Calculated properties

OH⁻-mediated Si–Ge bond scission in the SiGe model cluster SiH2(GeH3)-GeH3 in water, no further explicit solvent waters, etchant at 1 M, associative pathway by LC-ωPBE-D3(BJ)/SMD//B3LYP-D4 (remark: this method missed its lab check; with so few waters the barrier may be far off; ωB97M-V's barriers for Ge and SiGe are far above those from measured etch rates) → Gibbs energy barrier at 25 °C (largest rise from the reactants or any minimum reached first) 33.3 kJ/mol, log10 of the Eyring rate per bond in s⁻¹ (25 °C, 1 mol/L of etchant) 7.0
MoS2 in the monolayer limit, one impact of a neutral 50 eV Ar atom, 75° off normal, 0 K slab, initial line of flight 1.18 and 0.63 Å from two S atoms of the top layer, depth z positive into the slab from the outermost host atom by r2SCAN molecular dynamics (remark: one trajectory, not a mean) → gain in potential energy (at 0.8 fs) -0.02 eV, gain in potential energy (at 5 fs) 0.00 eV, gain in potential energy (at 9.2 fs) 0.02 eV, gain in potential energy (at 13.4 fs) 0.02 eV, gain in potential energy (at 17.6 fs) 0.03 eV, gain in potential energy (at 21.8 fs) 0.14 eV
a-In-Ga-O (cation ratio In:Ga = 1:5), O atom (neighbours Ga at 1.86 Å (which has 5 O), Ga at 1.89 Å (3 O), In at 2.11 Å (5 O); 2.44 Å from the defect) at an O vacancy (charge 0; the missing O was bonded to 3 Ga; nearest metals Ga at 1.4 Å, Ga at 1.6 Å, Ga at 2.8 Å, Ga at 3.2 Å and Ga at 3.4 Å), convolved with a 1 eV broadening function, energies calibrated on the observed peak of ZnO by r2SCAN with a full core hole (remark: such values missed their lab check; a learned potential made the glass) → onset of the O K-edge absorption (where the cross-section reaches 0.25 Mb) 532.45 eV, centroid of the O K-edge absorption (over 528 to 548 eV) 538.95 eV, peak energy of the O K-edge absorption (1st of 2 peaks) 534.1 eV, peak energy of the O K-edge absorption (2nd of 2 peaks) 540.8 eV
hydroxylated α-Al2O3(0001) with 15.3 bridging OH per nm², reaction O-SiH3* + H2O → O-SiH2(OH)* + H2 (co-reactant's ligand exchange; following O-H* + SiH3(NiPr2) → O-SiH3* + HNiPr2; the grafted Si is bonded to one O of the surface), simulation box cross-sectional area: 1.37 nm2 by rev-vdW-DF2//r2SCAN+rVV10 (remark: r2SCAN+rVV10 missed its lab check on barriers) → activation barrier (from the adsorbed state) 1.62 eV, transition-state energy (relative to the separated reactants) 0.98 eV, reverse barrier (from the adsorbed products) 2.21 eV
short-circuited Mo(110)/Pca2_1-Hf0.5Zr0.5O2(001)/Mo(110) heterostructure, 8 cation planes thick, ordered alloy, bcc Mo strained to fit the film, abrupt single-domain model, polarization counted from cubic fluorite, with Mo in place of all the outermost cations and 1 O added for each outermost cation at its top interface by LDA on r2SCAN+rVV10 geometries (remark: not checked against measurements; sensitive to spin) → difference between the polarities in the two interfaces' mean electron barrier (polarized up minus down) -0.07 eV
a-Ga-Zn-O (cation ratio Ga:Zn = 2:1), O atom (bonded to 3 Ga; 3.10 Å from the defect) at an O vacancy with one H 2.6 Å away (charge -1; as H on metal; the missing O was bonded to 3 Ga; the metals nearest to the vacant site are Ga at 1.4 Å, Ga at 1.6 Å, Ga at 2.2 Å, Ga at 3.4 Å and Zn at 3.4 Å) by LAK on r2SCAN geometries (remark: such values missed their lab check; a learned potential made the glass; metals trap two of the electrons) → quadrupole coupling C_Q of ¹⁷O 5.68 MHz
uncovered (111) face of aluminum, Ga atom (in C4H10Ga; bonded to 2 C, and to 3 Al of the surface) of reacted GaEt3 (split into C4H10Ga (on Al) and C2H5 (on Al)), surface concentration Γ = 0.91 nm⁻² by r2SCAN ΔSCF on r2SCAN+rVV10 geometries (remark: not checked against measurements; other products may be lower) → core-level Ga 2p3/2 binding-energy shift (relative to Ga bonded to 3 C in gaseous GaEt3, after adding the adsorbate-free surface's work function) -2.59 eV, initial-state part of the Ga 2p3/2 shift (relative to Ga bonded to 3 C in gaseous GaEt3, after adding the adsorbate-free surface's work function) 0.63 eV, final-state (screening) part of the Ga 2p3/2 shift (relative to Ga bonded to 3 C in gaseous GaEt3, after adding the adsorbate-free surface's work function) -3.22 eV
near-interface C dangling bond backed by three Si, Al2O3 on 4H-SiC(0001), 0.9 Å into the 4H-SiC from interface 2, the C face, (000-1), of 4H-SiC against Al2O3, total charge 0, reaction: C-H + H′2 → C-H′ + HH′ by HSE06 (remark: one path at one site in one model; more than one step, with one saddle converged; this method missed its lab check) → energy of the transition state relative to the neutral passivated site alone and H2 in the gas 2.04 eV
uncovered amorphous InGaZnO4, band of the symmetric C-H stretch of CH3 bonded to Ga (one mode per cell) at the reacting site before the step AlMe2* → AlMe* + Me* (earlier: AlMe3 monomer dissociates at its bond to Me), computational cell 1.2 nm² in area by r2SCAN+rVV10 (remark: not checked against measurements; one small patch, and a learned potential made the glass) → infrared intensity (per cell, field normal to the surface) 1.3 km/mol
surface reaction SiClOCH3* → SiOCH3* + Cl* over ZrSi2(021), Si-terminated, axes c < a < b by r2SCAN+rVV10//rev-vdW-DF2 (remark: the same calculation in rev-vdW-DF2 missed its lab check) → activation barrier from the adsorbed reactant 0.58 eV
HfZrO4 in Pc, C on O's site next to Sr on Hf's site, polar orthorhombic phase, Hf and Zr in alternate (001) planes, charge -1, at a 3-fold site of O, C1 symmetry, local vibrational mode: the highest of 2, mainly a stretch of O-C by r2SCAN → share of the mode's kinetic energy (on the defect's C) 0.58, share of the mode's kinetic energy (on an O 1.47 Å from the defect's C) 0.40
hexagonal gallium mononitride, Sc replacing Ga neighboring an interstitial F atom, charge 0, spin 1/2, about Cs symmetry, nucleus: N with 3 Ga at 1.89 to 1.95 Å and 1 F at 2.17 Å, with the most spin by r2SCAN on HSE06 geometries (remark: this charge is never the stable one) → quadrupole coupling eQVzz/h of ¹⁴N 3.78 MHz, net spin on the atom (in its Voronoi cell) 0.788 electrons
ordered ZnSe0.25S0.75 in No. 215, La replacing Zn, alloy with an ordered atomic arrangement by r2SCAN with HSE06 band edges + a hydrogenic model with r2SCAN's band mass (remark: less sure for a partly filled d or f shell; the host's gap may be too narrow; this method missed its lab check) → transition level above valence band (+1/0) 3.00 eV, transition level below conduction band (+1/0) 0.03 eV
gaseous SiMe(OMe)3, name: trimethoxy(methyl)silane by G0W0@ωB97X-D3(BJ)//ωB97X-D3(BJ) → binding energy of occupied level 7 (counted from the highest, with levels of like energy grouped) 14.2 eV, binding energy of occupied level 8 (counted from the highest, with levels of like energy grouped) 15.1 eV, binding energy of occupied level 9 (counted from the highest, with levels of like energy grouped) 15.3 eV, binding energy of occupied level 10 (counted from the highest, with levels of like energy grouped) 15.5 eV, binding energy of occupied level 11 (counted from the highest, with levels of like energy grouped) 15.9 eV, binding energy of occupied level 12 (counted from the highest, with levels of like energy grouped) 16.6 eV
gaseous AlBr3(PMe3), name: tribromo(trimethylphosphine)aluminium by binary-encounter-Bethe (BEB) theory on Hartree-Fock orbitals with an ωB97M-V threshold (remark: this method missed its lab check) → peak total electron-impact ionization cross section 26.2 Å²
H-terminated Si(110) (one H per surface Si atom), etch step (*Si)Si(OH)3 + H2O(g) + H2O(g) → *SiH + H2O(g) + Si(OH)4(g) (H2O breaking the last Si-Si back bond, with a second H2O as the proton's relay; once the site has reacted with 2 H2O), simulation box with 1.25 nm² in-plane area by transition-state theory on HSE06-D3(BJ)//r2SCAN+rVV10 with a CCSD(T) cluster correction (remark: r2SCAN+rVV10 missed its lab check on barriers; a lower path may exist; in some methods the barrier is that of a needless saddle; the relay never takes the proton; this method's largest rise lies between other states) → log10 of the rate constant of crossing the barrier in s⁻¹ (from the adsorbed state, 25 °C) -10.8, log10 of the rate constant of crossing the barrier in s⁻¹ (from the adsorbed state, 250 °C) -1.0, log10 of the rate constant of crossing the barrier in s⁻¹ (from the adsorbed state, 600 °C) 4.2
dizinc stannate in No. 91, B replacing Sn by r2SCAN with HSE06 band edges + a polaron self-interaction correction (remark: such peaks were too low in GaN; this method missed its lab check on levels) → emission peak if radiative (electron capture at charge 0) 0.97 eV
hydroxyl-covered monoclinic HfO2(-111) with OH densities of 2.3 nm⁻² (terminal) and 2.3 nm⁻² (bridging), C atom (bonded to 3 H and N; one of 8 alike) of intact adsorbed Zr(NMe2)4, surface concentration Γ = 0.76 nm⁻² by PBEsol ΔSCF on r2SCAN+rVV10 geometries (remark: not checked against measurements; at best metastable, as a reacted form is lower) → core-level C 1s binding-energy shift (relative to C bonded to 3 H and N in gaseous Zr(NMe2)4, a mean over 8 such atoms) -0.83 eV
an adlayer of atomic Al on Al/Cu-terminated θ-CuAl2(101), 1.41 nm² cell by r2SCAN+rVV10//rev-vdW-DF2 (remark: not checked against measurements; at best metastable in rev-vdW-DF2) → mean formation energy per adsorbate (17.1 per nm², against Al(s)) 0.04 eV
loss of one Cl atom from adsorbed AlCl3 to the surface, forming AlCl2* and Cl*, on Al-terminated Ni2Al3(10-11) by rev-vdW-DF2 → Al-Cl distance in the transition state (breaking bond) 3.31 Å, magnitude of the transition state's imaginary frequency (rigid slab) 66 cm-1, net Bader charge on the adsorbate in the transition state -1.57 e, zero-point correction to the forward barrier -0.02 eV
silicon(IV) oxide in No. 136, rutile-type structure, uniaxial tension along [110], other stresses relaxed by r2SCAN (remark: past the first instability in r2SCAN) → volume change (at 5% tensile strain) 4.2 %, volume change (at 7.5% tensile strain) 6.5 %, volume change (at 10% tensile strain) 8.9 %, volume change (at 12.5% tensile strain) 11.5 %, volume change (at 15% tensile strain) 14.2 %, volume change (at 17.5% tensile strain) 17.0 %
an extra Ir atom in hydrogenated amorphous silicon carbide (SiC:H) with 42% H, charge +1, mean over cells' lowest sites by r2SCAN (remark: the glass is a bond-switching model) → net spin moment 0.0 μB
a-Ga-Zn-O (cation ratio Ga:Zn = 5:1), Ga atom (bonded to 4 O; 3.12 Å from the defect) at an O vacancy holding one H (charge +1; as H on metal; the missing O was bonded to 3 Ga; nearest metals Ga at 1.8 Å, Ga at 2.3 Å, Ga at 3.1 Å, Zn at 3.1 Å and Ga at 3.5 Å) by LAK on r2SCAN geometries (remark: such values missed their lab check; a learned potential made the glass) → quadrupole coupling C_Q of ⁷¹Ga 35.5 MHz
amorphous In-Zn oxide (In:Zn = 1:3), metal with a share of the trapped electrons at an O vacancy holding one H (charge -1; with two electrons trapped on metals) by LAK ΔSCF on r2SCAN geometries (remark: not checked against measurements; a learned potential made the glass; most sites may ionize in a larger cell; some sites aren't minima in HSE06; some sites include a lasting rearrangement of the glass; most sites are probably less stable than at charge +1) → scatter (1σ) of the core-level In 3d binding-energy shift (over 21 sites where that is In) 0.22 eV, scatter (1σ) of the core-level Zn 2p binding-energy shift (over 25 sites where that is Zn) 0.23 eV